Calculated properties

hydroxylated (0001) surface of α-quartz SiO2 with 9.7 geminal Si-OH groups per nm², etch step (*O)SiCl3 + HCl(g) + H2O(g) → *OH + H2O(g) + SiCl4(g) (HCl breaking the last Si-O back bond, with H2O as the proton's relay; once the site has reacted with 1 HCl), in-plane cell area of 1.44 nm²; r²SCAN+rVV10; shift in the out-of-plane dipole per cell relative to the pre-step surface (positive toward vacuum, after reaction and loss of any volatile product) -0.12 e Å
Si(100)-2×1 with the dangling bond of every dimer atom saturated by one Cl, etch step (*Ge)2(*SiCl)SiCl + HCl(g) → (*Ge)(*SiCl)SiCl2 + *GeH (HCl breaking the Si-Ge back bond; Ge in place of two of the site's Si neighbours), in-plane cell area of 1.18 nm²; r²SCAN+rVV10; change in the slab's outward dipole per simulation cell on going from the unreacted surface to the saddle point -0.06 e Å; net charge on the reacting Ge atom at the transition state from Hirshfeld population analysis 0.05 e; net charge on the reacting Si atom at the transition state from Hirshfeld population analysis 0.16 e; net charge on the reacting Cl atom at the transition state from Hirshfeld population analysis -0.15 e; net charge on the reacting H atom at the transition state from Hirshfeld population analysis -0.04 e; shift in the cell's outward dipole moment in the adsorbed-product state, referenced to the surface before the step -0.02 e Å